Computed values

Within HSE06 hybrid DFT, the (Si_Hf + V_O) complex in ordered Hf0.5Zr0.5O2 (Pc, no. 7) (polar orthorhombic phase, Hf and Zr in alternate (001) planes, charge +1, spin 1/2, on the O site with 2 Hf and 2 Zr at a mean 2.19 Å, about C1 symmetry, nucleus: Zr with 6 O at 2.04 to 2.26 Å, 3.49 Å from the atom with the most spin) (remark: not checked against measurements; this charge is never the stable one) is found to have a quadrupole coupling eQVzz/h of ⁹¹Zr of -53.3 MHz and a field-gradient asymmetry η of 0.20.
The (Y_Zr + H_i) complex in monoclinic zirconia (P2_1/c, no. 14) (charge -1, spin 1/2, about C1 symmetry, nucleus: Zr with 7 O at 2.05 to 2.29 Å, 5.7 Å from the atom with the most spin) was studied in HSE06 hybrid DFT (remark: not checked against measurements; this charge is never the stable one), where its quadrupole coupling eQVzz/h of ⁹¹Zr equals -25.5 MHz and its field-gradient asymmetry η equals 0.19.
The (Zr_Hf + Zr_Hf) complex in m-hafnium oxide (charge -1, spin 1/2, about C1 symmetry, nucleus: Zr with 7 O at 2.10 to 2.27 Å, part of the defect, 3.29 Å from the atom with the most spin) was studied in r2SCAN on HSE06 geometries (remark: not checked against measurements), where its quadrupole coupling eQVzz/h of ⁹¹Zr equals -17.3 MHz.
The (F_O + H_i) complex in zircon-type ZrSiO4 (charge +1, spin 1/2, about C1 symmetry, nucleus: Zr with 7 O at 2.12 to 2.49 Å and 1 F at 2.35 Å, with the most spin) was studied in r2SCAN on HSE06 geometries (remark: not checked against measurements; this charge is never the stable one), where its quadrupole coupling eQVzz/h of ⁹¹Zr equals 51.3 MHz.
P on Si's site next to Zr on Si's site in α-quartz SiO2 (P3221) (charge 0, spin 1/2, about C1 symmetry, nucleus: Zr with 5 O at 1.92 to 2.76 Å, part of the defect, 3.15 Å from the atom with the most spin) was studied in HSE06 hybrid DFT (remark: this charge is never the stable one), where its quadrupole coupling eQVzz/h of ⁹¹Zr equals 44.9 MHz, its field-gradient asymmetry η equals 0.44, its net spin on the atom (in its Voronoi cell) equals 0.002 electrons and its net d spin on the atom (in its PAW sphere) equals 0.001 electrons.